Simulation summary

We ran DD-PBE0 on HSE06 geometries on the (Mg_Hf + V_O) complex in HfZrO4 [Pc] (polar orthorhombic phase, Hf and Zr in alternate (001) planes, charge -1, spin 1/2, on the O site with 2 Hf and 1 Zr at a mean 2.11 Å, about C1 symmetry, nucleus: Zr with 7 O at 2.04 to 2.28 Å, 3.54 Å from the atom with the most spin) (remark: the isotropic part is numerically unsure by about 3 MHz; the isotropic part lacks core polarization) and found that its isotropic ⁹¹Zr hyperfine coupling a is -13.3 MHz. We ran r²SCAN on HSE06 geometries on the (Si_Zr + Sr_Zr) complex in m-ZrO2 (charge -1, spin 1/2, about C1 symmetry, nucleus: Zr with 7 O at 2.03 to 2.24 Å, 2.21 Å from the atom with the most spin) (remark: this charge is never the stable one; the isotropic part is numerically unsure by about 3 MHz; the isotropic part lacks core polarization; in a test radical the isotropic part was over 25% off the all-electron value) and found that its isotropic ⁹¹Zr hyperfine coupling a is 7.24 MHz.